Computed values

crystal & space group & system & method & remark & K impurity formation energy in the Ni-rich limit, referenced to bulk K [eV] & K impurity formation energy in the Si-rich limit, referenced to bulk K [eV] \\
\hline
Ni2Si & Pnma & K on Ni's site, the lowest of the inequivalent sites, rich limits set by the pure elements or spontaneous vacancies, ignoring other compounds & RPBE on r²SCAN geometries & not checked against measurements & 6.11 & 5.34 \\